First-principles data

PET-OMAD-S (machine-learned potential) predicts that TiRuPt [P63/mmc] has an elastic modulus C44 of 64.14 GPa, a Poisson's ratio (Voigt–Reuss–Hill average) of 0.371, a v_L (polycrystal) of 4.909 km/s, a polycrystalline transverse sound velocity of 2.221 km/s and a Debye temperature Θ_D from the average sound velocity of 305.8 K.
PET-OMAD-S (machine-learned potential) predicts that Ta2MoSi2 [No. 127] has an elastic modulus C44 of 135.4 GPa, a Poisson's ratio (Voigt–Reuss–Hill average) of 0.272, a v_L (polycrystal) of 5.666 km/s, a polycrystalline transverse sound velocity of 3.169 km/s and a Debye temperature Θ_D from the average sound velocity of 425.9 K.
PET-OMAD-S (machine-learned potential) gives NaCuS [No. 194] an elastic modulus C44 of 15.69 GPa, a Poisson's ratio (Voigt–Reuss–Hill average) of 0.282, a v_L (polycrystal) of 4.646 km/s, a polycrystalline transverse sound velocity of 2.558 km/s and a Debye temperature Θ_D from the average sound velocity of 326.0 K.
PET-OMat-S (machine-learned potential) gives TiNbMoSi [No. 99] an elastic modulus C44 of 63.22 GPa, a Poisson's ratio (Voigt–Reuss–Hill average) of 0.331, a v_L (polycrystal) of 6.091 km/s, a polycrystalline transverse sound velocity of 3.061 km/s and a Debye temperature Θ_D from the average sound velocity of 407.0 K.
PET-MAD-S 1.6 (machine-learned potential) predicts that SnGe5Pb2 [R3m] has an elastic modulus C44 of 18.79 GPa, a Poisson's ratio (Voigt–Reuss–Hill average) of 0.364, a v_L (polycrystal) of 3.016 km/s, a polycrystalline transverse sound velocity of 1.396 km/s and a Debye temperature Θ_D from the average sound velocity of 152.7 K.
MACE-MPA-0 (machine-learned potential) gives YRu2AlSi [No. 107] an elastic modulus C44 of 39.95 GPa, a Poisson's ratio (Voigt–Reuss–Hill average) of 0.312, a v_L (polycrystal) of 5.438 km/s, a polycrystalline transverse sound velocity of 2.844 km/s and a Debye temperature Θ_D from the average sound velocity of 363.9 K.
SevenNet-0 (machine-learned potential) predicts that TiNbCu6 [No. 123] has an elastic modulus C44 of 52.15 GPa, a Poisson's ratio (Voigt–Reuss–Hill average) of 0.412, a v_L (polycrystal) of 4.784 km/s, a polycrystalline transverse sound velocity of 1.850 km/s and a Debye temperature Θ_D from the average sound velocity of 263.3 K.
SevenNet-l3i5 (machine-learned potential) gives Ta3W2Co [No. 123] an elastic modulus C44 of 60.26 GPa, a Poisson's ratio (Voigt–Reuss–Hill average) of 0.400, a v_L (polycrystal) of 4.372 km/s, a polycrystalline transverse sound velocity of 1.785 km/s and a Debye temperature Θ_D from the average sound velocity of 238.1 K.
PET-OMat-S (machine-learned potential) predicts that Ti4AuInN2 [P-6m2] has an elastic modulus C44 of 77.66 GPa, a Poisson's ratio (Voigt–Reuss–Hill average) of 0.268, a v_L (polycrystal) of 5.671 km/s, a polycrystalline transverse sound velocity of 3.193 km/s and a Debye temperature Θ_D from the average sound velocity of 438.2 K.
MACE-MPA-0 (machine-learned potential) predicts that ordered Sn0.3Si0.7 [No. 160] has an elastic modulus C44 of 25.10 GPa, a Poisson's ratio (Voigt–Reuss–Hill average) of 0.328, an empirical-model Hv of 4.331 GPa, a v_L (polycrystal) of 5.490 km/s, a polycrystalline transverse sound velocity of 2.775 km/s and a Debye temperature Θ_D from the average sound velocity of 318.3 K.
GFN1-xTB (tight binding) gives Ga2AlBAs4 [R3m] an elastic modulus C44 of 28.35 GPa, a Poisson's ratio (Voigt–Reuss–Hill average) of 0.315, an empirical-model Hv of 4.819 GPa, a v_L (polycrystal) of 4.960 km/s, a polycrystalline transverse sound velocity of 2.580 km/s and a Debye temperature Θ_D from the average sound velocity of 313.3 K.
MACE-MPA-0 (machine-learned potential) gives Fe3PbSi2 [P-6m2] an elastic modulus C44 of 23.23 GPa, a Poisson's ratio (Voigt–Reuss–Hill average) of 0.348, a v_L (polycrystal) of 4.981 km/s, a polycrystalline transverse sound velocity of 2.402 km/s and a Debye temperature Θ_D from the average sound velocity of 320.8 K.
PET-OMAD-S (machine-learned potential) predicts that Ti2MoC2Si [No. 186] has an elastic modulus C44 of 169.0 GPa, a Poisson's ratio (Voigt–Reuss–Hill average) of 0.248, a v_L (polycrystal) of 7.877 km/s, a polycrystalline transverse sound velocity of 4.562 km/s and a Debye temperature Θ_D from the average sound velocity of 665.1 K.
PET-MAD-S 1.6 (machine-learned potential) predicts that InGa2AlSb4 [No. 156] has an elastic modulus C44 of 21.17 GPa, a Poisson's ratio (Voigt–Reuss–Hill average) of 0.266, an empirical-model Hv of 3.960 GPa, a v_L (polycrystal) of 3.968 km/s, a polycrystalline transverse sound velocity of 2.241 km/s and a Debye temperature Θ_D from the average sound velocity of 237.4 K.
SevenNet-0 (machine-learned potential) predicts that AgIn2AsS2 [No. 119] has an elastic modulus C44 of 12.31 GPa, a Poisson's ratio (Voigt–Reuss–Hill average) of 0.375, a v_L (polycrystal) of 3.575 km/s, a polycrystalline transverse sound velocity of 1.598 km/s and a Debye temperature Θ_D from the average sound velocity of 179.1 K.
PET-MAD-S 1.6 (machine-learned potential) predicts that ScPd5Si [P4/mmm] has an elastic modulus C44 of 54.79 GPa, a Poisson's ratio (Voigt–Reuss–Hill average) of 0.321, a v_L (polycrystal) of 4.750 km/s, a polycrystalline transverse sound velocity of 2.438 km/s and a Debye temperature Θ_D from the average sound velocity of 325.9 K.
PET-OMAD-S (machine-learned potential) gives Ti2Pt2SnSi [No. 115] an elastic modulus C44 of 76.39 GPa, a Poisson's ratio (Voigt–Reuss–Hill average) of 0.318, a v_L (polycrystal) of 4.996 km/s, a polycrystalline transverse sound velocity of 2.579 km/s and a Debye temperature Θ_D from the average sound velocity of 328.1 K.
MACE-MPA-0 (machine-learned potential) gives BaLaTe2 [No. 166] an elastic modulus C44 of 37.91 GPa, a Poisson's ratio (Voigt–Reuss–Hill average) of 0.270, a v_L (polycrystal) of 3.541 km/s, a polycrystalline transverse sound velocity of 1.989 km/s and a Debye temperature Θ_D from the average sound velocity of 195.8 K.
GGA-PBEsol gives TiAuZnAl [No. 216] an elastic modulus C44 of 52.30 GPa, a direction-averaged ω_p of 3.583 eV, a ρ_0λ averaged over transport directions of 12.95 10⁻¹⁶ Ω m² and a Poisson's ratio (Voigt–Reuss–Hill average) of 0.435.
MACE-MPA-0 (machine-learned potential) predicts that ordered Cd0.75Zn0.25Te [No. 160] has an elastic modulus C44 of 10.99 GPa, a Poisson's ratio (Voigt–Reuss–Hill average) of 0.338, a v_L (polycrystal) of 3.134 km/s, a polycrystalline transverse sound velocity of 1.552 km/s and a Debye temperature Θ_D from the average sound velocity of 158.5 K.
SevenNet-0 (machine-learned potential) gives LaMnPb [No. 129] (remark: not the ground state) an elastic modulus C44 of 11.09 GPa, a Poisson's ratio (Voigt–Reuss–Hill average) of 0.336, a v_L (polycrystal) of 2.668 km/s, a polycrystalline transverse sound velocity of 1.325 km/s and a Debye temperature Θ_D from the average sound velocity of 147.1 K.
PET-MAD-S 1.6 (machine-learned potential) gives CaAgSi3 [I4mm] an elastic modulus C44 of 30.27 GPa, a Poisson's ratio (Voigt–Reuss–Hill average) of 0.379, a v_L (polycrystal) of 5.093 km/s, a polycrystalline transverse sound velocity of 2.251 km/s and a Debye temperature Θ_D from the average sound velocity of 284.6 K.
PET-OMAD-S (machine-learned potential) gives BeZn4Se5 [No. 160] an elastic modulus C44 of 26.41 GPa, a Poisson's ratio (Voigt–Reuss–Hill average) of 0.298, a v_L (polycrystal) of 4.477 km/s, a polycrystalline transverse sound velocity of 2.400 km/s and a Debye temperature Θ_D from the average sound velocity of 288.0 K.
PET-OMat-S (machine-learned potential) gives Be2Cd3S3Te2 [No. 160] an elastic modulus C44 of 18.48 GPa, a Poisson's ratio (Voigt–Reuss–Hill average) of 0.370, a v_L (polycrystal) of 3.827 km/s, a polycrystalline transverse sound velocity of 1.740 km/s and a Debye temperature Θ_D from the average sound velocity of 200.1 K.
MACE-MPA-0 (machine-learned potential) gives PtPbPO6 [No. 149] an elastic modulus C44 of 32.83 GPa, a Poisson's ratio (Voigt–Reuss–Hill average) of 0.279, a v_L (polycrystal) of 4.497 km/s, a polycrystalline transverse sound velocity of 2.492 km/s and a Debye temperature Θ_D from the average sound velocity of 349.5 K.
GGA-PBEsol gives GaAlNP [No. 156] an elastic modulus C44 of 48.27 GPa, a Poisson's ratio (Voigt–Reuss–Hill average) of 0.298, an empirical-model Hv of 7.718 GPa, a v_L (polycrystal) of 6.830 km/s, a polycrystalline transverse sound velocity of 3.662 km/s and a Debye temperature Θ_D from the average sound velocity of 489.0 K.
MACE-MPA-0 (machine-learned potential) gives Ti2PtAu [P4/mmm] an elastic modulus C44 of 80.53 GPa, a Poisson's ratio (Voigt–Reuss–Hill average) of 0.373, a v_L (polycrystal) of 4.264 km/s, a polycrystalline transverse sound velocity of 1.917 km/s and a Debye temperature Θ_D from the average sound velocity of 254.2 K.
PET-OMAD-S (machine-learned potential) predicts that NbNi2Si2 [I4/mmm] has an elastic modulus C44 of 78.38 GPa, a Poisson's ratio (Voigt–Reuss–Hill average) of 0.352, a v_L (polycrystal) of 6.255 km/s, a polycrystalline transverse sound velocity of 2.988 km/s and a Debye temperature Θ_D from the average sound velocity of 428.9 K.
PET-OMat-S (machine-learned potential) gives ScSbCr2O6 [No. 146] (remark: not the ground state) an elastic modulus C44 of 87.15 GPa, a Poisson's ratio (Voigt–Reuss–Hill average) of 0.285, a v_L (polycrystal) of 6.801 km/s, a polycrystalline transverse sound velocity of 3.731 km/s and a Debye temperature Θ_D from the average sound velocity of 546.7 K.
PET-MAD-S 1.6 (machine-learned potential) predicts that Mg2Sc2Au2AgZn [No. 115] has an elastic modulus C44 of 45.34 GPa, a Poisson's ratio (Voigt–Reuss–Hill average) of 0.340, a v_L (polycrystal) of 3.823 km/s, a polycrystalline transverse sound velocity of 1.884 km/s and a Debye temperature Θ_D from the average sound velocity of 238.3 K.
PET-OMat-S (machine-learned potential) predicts that Zr2Ir3Cd2 [No. 166] has an elastic modulus C44 of 25.46 GPa, a Poisson's ratio (Voigt–Reuss–Hill average) of 0.366, a v_L (polycrystal) of 3.873 km/s, a polycrystalline transverse sound velocity of 1.778 km/s and a Debye temperature Θ_D from the average sound velocity of 222.3 K.
PET-OMat-S (machine-learned potential) gives ordered AlAs0.5Sb0.5 [No. 129] (remark: doubtful: the cell is unstable against strain in DFT) an elastic modulus C44 of 13.38 GPa, a Poisson's ratio (Voigt–Reuss–Hill average) of 0.377, a v_L (polycrystal) of 3.158 km/s, a polycrystalline transverse sound velocity of 1.401 km/s and a Debye temperature Θ_D from the average sound velocity of 169.7 K.